ScIrPtGa [Pmmm, #47] was studied in r2SCAN, where its worst-axis ρ_0λ equals 17.8 ×10⁻¹⁶ Ω m².
Within r2SCAN, Y3Co2Ge4 [C2/m] is found to have a total magnetic moment per atom of 0.00 μB/atom.
Within r2SCAN, CaThGa3 [Cmcm, #63] is found to have a N(E_F) including spin-orbit coupling of 0.40 per eV per atom.
Within r2SCAN, Nb2Si2O8(SO4) [Cc, #9] is found to have an electron DOS effective mass of 8.4 mₑ, a 300 K effective density of conduction-band states N_C of 6.1e+20 per cm³, an energy separation between the two lowest conduction bands of 0.00 eV, a hole effective mass m_h* of 4.2 mₑ, a hole DOS mass m_dh of 5.9 mₑ and an effective density of states for holes at room temperature of 3.6e+20 per cm³.